Simulation summary

wurtzite CoO(0001) with 5.7 bridging OH per nm² (a model of native cobalt oxide), MoO2Br2 adsorbed, 1.40 nm² cell by HSE06-D3(BJ)//r2SCAN+rVV10 (remark: not checked against measurements; includes a rearrangement of the surface) → adsorption energy of the intact molecule, negative when bound -3.30 eV
Cu (111), bare, HfCl4 adsorbed on a full inhibitor layer of 1-hexene (bound by BuCHCH2 → C6H11* + ½ H2; 2.7 per nm²), 1.48 nm² cell by r2SCAN+rVV10 (remark: not checked against measurements) → adsorption energy of the intact molecule, negative when bound -0.63 eV
Mo (110), bare, Mo(CO)6 adsorbed on a full inhibitor layer of benzenethiol (bound by PhSH → C6H5S* + ½ H2; 2.0 per nm²), less one molecule per cell,, 1.54 nm² cell by r2SCAN+rVV10 (remark: not checked against measurements; the adsorbed molecule has taken so much charge that it has all but reacted) → adsorption energy of the intact molecule, negative when bound -5.26 eV
a-Al$_{2}$O$_{3}$ slab with 7.2 surface OH per nm², MoCl5 adsorbed on a full inhibitor layer of isopropanol (bound by iPrOH + OH* → C3H7O* + H2O; 3.6 per nm²), 1.11 nm² cell by optB88-vdW//r2SCAN+rVV10 (remark: not checked against measurements; one patch of a glass that a learned potential made; the slab has a lower form) → adsorption energy of the intact molecule, negative when bound -0.56 eV
bare TiN(100), tricarbonyl(cycloheptatriene)molybdenum adsorbed on a full inhibitor layer of pyridine (bound by pyridine → C5H4N* + ½ H2; 4.5 per nm²), less one molecule per cell,, 1.78 nm² cell by rev-vdW-DF2//r2SCAN+rVV10 (remark: not checked against measurements; its electronic state is in doubt) → adsorption energy of the intact molecule, negative when bound -0.51 eV
bare Ru(0001), bis(ethylcyclopentadienyl)ruthenium adsorbed on a full inhibitor layer of chlorotrimethylsilane (bound by SiMe3Cl → SiC3H8Cl* + ½ H2; 2.5 per nm²), 1.57 nm² cell by optB88-vdW//r2SCAN+rVV10 (remark: not checked against measurements) → adsorption energy of the intact molecule, negative when bound -0.80 eV
a-SiO$_{2}$ slab with 4.1 surface OH per nm², trihydrido(trimethylamine)aluminium adsorbed on a full inhibitor layer of (dimethylamino)trimethylsilane (bound by SiMe3(NMe2) + H* → SiC3H9* + C2H7N; 2.8 per nm²), less one molecule per cell,, 1.45 nm² cell by rev-vdW-DF2//r2SCAN+rVV10 (remark: not checked against measurements; one patch of a glass that a learned potential made; the slab has a lower form) → adsorption energy of the intact molecule, negative when bound -0.60 eV
bare cubic TaN(100), distorted, (ethylcyclopentadienyl)(pyrrolyl)ruthenium adsorbed, 1.54 nm² cell by optB88-vdW//r2SCAN+rVV10 (remark: not checked against measurements; a structure isn't fully relaxed; its electronic state is in doubt; the adsorbed molecule has a nearly broken bond; the ideal slab's distortion is peculiar to this cell) → adsorption energy of the intact molecule, negative when bound -3.16 eV
a-HfO$_{2}$ slab with 6.7 surface OH per nm², HfCl4 adsorbed on a full inhibitor layer of benzoic acid (bound by PhCOOH + OH* → C7H5O2* + H2O; 5.0 per nm²), 1.19 nm² cell by rev-vdW-DF2//r2SCAN+rVV10 (remark: not checked against measurements; one patch of a glass that a learned potential made) → adsorption energy of the intact molecule, negative when bound -0.38 eV
disordered RuO$_{2}$ layer on Ru(0001), with 3.8 OH per nm² (a model of ruthenium's native oxide), bis(cyclopentadienyl)dimethylhafnium adsorbed, 1.57 nm² cell by optB88-vdW//r2SCAN+rVV10 (remark: not checked against measurements; a lower, reacted state exists; its electronic state is in doubt; one patch of a glass that a learned potential made) → adsorption energy of the intact molecule, negative when bound -1.61 eV
hydrogen-passivated Si$_{0.5}$Ge$_{0.5}$(100)-(2×1) surface with a single H on every dimer atom, tetrakis(ethylmethylamido)hafnium adsorbed, 1.22 nm² cell by rev-vdW-DF2//r2SCAN+rVV10 (remark: not checked against measurements; crowded by its periodic images; one random arrangement of the alloy) → adsorption energy of the intact molecule, negative when bound -0.78 eV
β-Si$_{3}$N$_{4}$(0001) with 6.0 × 10¹⁴ cm⁻² OH and 6.0 × 10¹⁴ cm⁻² NH, MoCl5 adsorbed on a full inhibitor layer of bis(dimethylamino)dimethylsilane (bound by SiMe2(NMe2)2 + H* → SiC4H12N* + C2H7N; 2.0 per nm²), 1.50 nm² cell by optB88-vdW//r2SCAN+rVV10 (remark: not checked against measurements; the slab has a lower form) → adsorption energy of the intact molecule, negative when bound -0.79 eV
W (110), bare, bis(cyclopentadienyl)dimethylhafnium adsorbed on a full inhibitor layer of aniline (bound by aniline → C6H6N* + ½ H2; 2.7 per nm²), less one molecule per cell,, 1.48 nm² cell by optB88-vdW//r2SCAN+rVV10 (remark: not checked against measurements) → adsorption energy of the intact molecule, negative when bound -1.15 eV
amorphous MoO$_{3}$ with an OH density of 4.1 nm⁻², as a model of native Mo oxide, bis(ethylcyclopentadienyl)ruthenium adsorbed on a full inhibitor layer of (dimethylamino)trimethylsilane (bound by SiMe3(NMe2) + H* → SiC3H9* + C2H7N; 2.7 per nm²), less one molecule per cell,, 1.46 nm² cell by rev-vdW-DF2//r2SCAN+rVV10 (remark: not checked against measurements; one patch of a glass that a learned potential made) → adsorption energy of the intact molecule, negative when bound -1.07 eV
hydroxylated monoclinic ZrO2(-111), with 4.5 bridging OH per nm², carrying the product of O-H* + RuCpEt(CO)2 → O-RuEt(CO)2* + CpH, H2 adsorbed, 1.33 nm² cell by HSE06-D3(BJ)//r2SCAN+rVV10 (remark: not checked against measurements; the reference surface relaxed to a lower form) → adsorption energy of the intact molecule, negative when bound -0.11 eV
pristine tetragonal W$_{2}$N(001) adopting the β-Mo$_{2}$N structure, tetrakis(dimethylamido)hafnium adsorbed, 1.46 nm² cell by optB88-vdW//r2SCAN+rVV10 (remark: not checked against measurements; its electronic state is in doubt; the slab has a lower form) → adsorption energy of the intact molecule, negative when bound -4.13 eV
NH$_{2}$- and H-passivated Si(100)-(2×1) with one of each on every dimer and the NH$_{2}$ groups lined up on a single side of the row, tetrakis(ethylmethylamido)hafnium adsorbed, 1.18 nm² cell by HSE06-D3(BJ)//r2SCAN+rVV10 (remark: not checked against measurements; crowded by its periodic images) → adsorption energy of the intact molecule, negative when bound -1.04 eV